formula & system & theory & remark & result \\
\hline
AlN(10$\bar{1}$0) (clean surface) & Si atom (in H2ISi; bonded to 2 H and I, and to N of the surface) of reacted SiH2I2 (split into H2ISi (on Al and N) and I (on Al)), adsorbate coverage of 1.08 per nm² & r2SCAN ΔSCF on r2SCAN+rVV10 geometries & not checked against measurements; other products may be lower & core-level Si 2p3/2 binding-energy shift (relative to Si bonded to 2 H and 2 I in gaseous SiH2I2) -1.66 eV; initial-state part of the Si 2p3/2 shift (relative to Si bonded to 2 H and 2 I in gaseous SiH2I2) -0.60 eV; final-state (screening) part of the Si 2p3/2 shift (relative to Si bonded to 2 H and 2 I in gaseous SiH2I2) -1.06 eV \\
distorted cubic TaN(100) without adsorbates & Si atom (bonded to 3 H and N, and to N of the surface) of intact adsorbed SiH3(NiPr2), adsorbate coverage of 0.65 per nm² & RPBE ΔSCF on r2SCAN+rVV10 geometries & not checked against measurements; the thin slab distorts; the surface is metastable, as it has a lower form; the slab is probably too thin, so it may be 0.4 eV off; at best metastable, as a reacted form is lower & core-level Si 2p3/2 binding-energy shift (relative to Si bonded to 3 H and N in gaseous SiH3(NiPr2), after adding the adsorbate-free surface's work function) -1.49 eV \\
O-covered Ir(111) (0.25 ML, fcc sites, 2×2) & Si atom (bonded to C and 3 Cl) of intact adsorbed SiMeCl3, adsorbate coverage of 0.98 per nm² & r2SCAN ΔSCF on r2SCAN+rVV10 geometries & not checked against measurements; at best metastable, as a reacted form is lower & core-level Si 2p3/2 binding-energy shift (relative to Si bonded to C and 3 Cl in gaseous SiMeCl3, after adding the adsorbate-free surface's work function) -0.91 eV; initial-state part of the Si 2p3/2 shift (relative to Si bonded to C and 3 Cl in gaseous SiMeCl3, after adding the adsorbate-free surface's work function) 0.91 eV; final-state (screening) part of the Si 2p3/2 shift (relative to Si bonded to C and 3 Cl in gaseous SiMeCl3, after adding the adsorbate-free surface's work function) -1.82 eV \\
bare monoclinic HfO2(001) & Si atom (bonded to 4 O, and to O of the surface) of intact adsorbed Si(OEt)4, coverage 0.95 per nm² & r2SCAN ΔSCF on r2SCAN+rVV10 geometries & not checked against measurements; the surface is metastable, as it has a lower form; partly dissociated, with a bond stretched by over 18%; at best metastable, as a reacted form is lower & core-level Si 2p3/2 binding-energy shift (relative to Si bonded to 4 O in gaseous Si(OEt)4) 0.59 eV; initial-state part of the Si 2p3/2 shift (relative to Si bonded to 4 O in gaseous Si(OEt)4) 1.90 eV; final-state (screening) part of the Si 2p3/2 shift (relative to Si bonded to 4 O in gaseous Si(OEt)4) -1.31 eV \\
(2×2)-O_hcp/Ru(0001) at θ_O = 0.25 & Si atom (in CH3ClSi; bonded to C and Cl, and to O and Ru of the surface) of reacted SiMeCl3 (split into CH3ClSi (on O and Ru) and 2 × Cl (on Ru)), adsorbate coverage of 0.99 per nm² & RPBE ΔSCF on r2SCAN+rVV10 geometries & not checked against measurements; other products may be lower & core-level Si 2p3/2 binding-energy shift (relative to Si bonded to C and 3 Cl in gaseous SiMeCl3, after adding the adsorbate-free surface's work function) -3.60 eV \\
Si(100)(2×1) with 0.5 ML OH and 0.5 ML H paired on each dimer, with OH confined to one side of the row & Si atom (bonded to 2 Cl, and to O of the surface) of intact adsorbed SiCl2, adsorbate coverage of 0.85 per nm² & PBEsol ΔSCF on r2SCAN+rVV10 geometries & not checked against measurements; the surface is metastable, as it has a lower form; at best metastable, as a reacted form is lower & core-level Si 2p3/2 binding-energy shift (relative to Si bonded to 2 Cl in gaseous SiCl2) -3.00 eV \\
α-cristobalite SiO2(101) with 4.9 single silanols per nm² & Si atom (in H5O3Si2; bonded to 3 H and Si) of the adsorbed product of the step O-SiH2(SiH3)* + O3 → O-SiH(SiH3)(OOOH)* (earlier: Si3H8 binds at O-H and loses SiH3 as SiH4), coverage 0.61 per nm² & PBEsol ΔSCF on r2SCAN+rVV10 geometries & not checked against measurements; the product may have lower forms & core-level Si 2p3/2 binding-energy shift (relative to Si bonded to 3 H and Si in gaseous Si3H8) -0.50 eV \\
Cu$_2$O(111) (clean surface) & Si atom (bonded to N and 3 C) of intact adsorbed SiMe3(NMe2), adsorbate coverage of 0.81 per nm² & PBEsol ΔSCF on r2SCAN+rVV10 geometries & not checked against measurements; another termination may be more stable; the surface is metastable, as it has a lower form & core-level Si 2p3/2 binding-energy shift (relative to Si bonded to N and 3 C in gaseous SiMe3(NMe2)) 0.40 eV \\